La2TiFeO6 (Fm-3m) was studied in DFT-PBE, where its total magnetic moment per atom equals 0.40 μ_B/atom.

orthorhombic CoFe₂ (Fmmm, No. 69) (under biaxial strain of -3% in the (001) plane) was studied in DFT-PBEsol, where its total magnetic moment per atom equals 2.24 μ_B/atom.

Within DFT-r2SCAN, monoclinic Ca₃Fe₂TiO₈ (P2₁, No. 4) is found to have a total magnetic moment per atom of 0.00 μ_B/atom.

Within DFT-PBE, tetragonal MnCoPt₃Pd₃ (P4̄m2, No. 115) is found to have a total magnetic moment per atom of 0.97 μ_B/atom.

Within DFT-HSE06, ε-LiV₂O₅ is found to have a total magnetic moment per atom of 0.12 μ_B/atom.

trigonal MnPt₂Ni₉ (P3̄m1, No. 164) was studied in DFT (LDA), where its total magnetic moment per atom equals 0.69 μ_B/atom.

A nanosheet of NiO (under an in-plane biaxial strain of +1%) was studied in DFT (LDA), where its total magnetic moment per atom equals 0.50 μ_B/atom.

Within DFT-PBE, La2FeAlO6 (R-3) (-1.5% uniaxial strain along [0001]) is found to have a total magnetic moment per atom of 0.50 μ_B/atom.

hexagonal AlVO₂Se₂ (P6̄m2, No. 187) (under 4 GPa) was studied in DFT (LDA), where its total magnetic moment per atom equals 0.06 μ_B/atom.

Within rSCAN, rock salt CrN (Fm3̄m, No. 225) (remark: not the ground state) is found to have a total magnetic moment per atom of 1.39 μ_B/atom.

Within DFT-PBEsol, orthorhombic CoPt₂Ni (Cmmm, No. 65) (under biaxial strain of +0.75% in the (100) plane) (remark: not the ground state) is found to have a total magnetic moment per atom of 0.00 μ_B/atom.

Within RPBE, trigonal CrTiNbN₃ (P3̄m1, No. 164) (uniaxially strained by +2.4% along [0001]) is found to have a total magnetic moment per atom of 0.38 μ_B/atom.

Within TPSS, monoclinic V₂WTiO₈ (Pm, No. 6) is found to have a total magnetic moment per atom of 0.27 μ_B/atom.

triclinic CuFePt₂F₁₂ (P1̄, No. 2) was studied in DFT-PBE, where its total magnetic moment per atom equals 0.31 μ_B/atom.

Within DFT (LDA), cubic Ni₂AlO₄ (Fd3̄m, No. 227) is found to have a total magnetic moment per atom of 0.43 μ_B/atom.

Within DFT-PBE, rhombohedral Ni₃Sb (R3̄m, No. 166) (in the Ni₃Ru lattice) is found to have a total magnetic moment per atom of 0.19 μ_B/atom.